DFT results

At the r2SCAN meta-GGA level, rhombohedral NbW intermetallic (R-3m) shows a density of states N(E) averaged over approximately EF ± 0.4 eV of 0.668 states/eV per atom.
According to DFT (PBEsol), trigonal ordered Si1.5Ge0.5C (P3m1) has a density of states N(E) averaged over approximately EF ± 0.4 eV of 0.187 states/eV per atom.
At the PBE+D3(BJ) level, tetragonal cesium thallium bismuth bromide (Cs2TlBiBr6) (P4/mmm) (ordered P4/mmm structure with 33% unlike-atom pairs) (remark: doubtful) shows a density of states N(E) averaged over approximately EF ± 0.4 eV of 0.172 states/eV per atom.
At the DFT (PBE) level, orthorhombic cobalt nickel silicide (Co3NiSi8) (Cmmm) ((001) plane strained biaxially by -1.5%) shows a density of states N(E) averaged over approximately EF ± 0.4 eV of 0.269 states/eV per atom.
According to DFT (PBEsol), monoclinic TiTaAl2 intermetallic (C2/m) (-1.5% strain applied along the [010] axis) has a density of states N(E) averaged over approximately EF ± 0.4 eV of 0.635 states/eV per atom.
According to LAK, rhombohedral In (R-3m) (remark: doubtful) has a density of states N(E) averaged over approximately EF ± 0.4 eV of 0.428 states/eV per atom.
According to DFT (PBE), orthorhombic lead ruthenium oxide (PbRuO4) (Cmmm) (at 8 gigapascals) has a density of states N(E) averaged over approximately EF ± 0.4 eV of 0.348 states/eV per atom and a highest spin magnetic moment among all atomic sites of 1.323 μ_B.
At the r2SCAN meta-GGA level, monoclinic tantalum niobium vanadium carbide (Ta4NbV3C4) (Pm) shows a density of states N(E) averaged over approximately EF ± 0.4 eV of 0.391 states/eV per atom.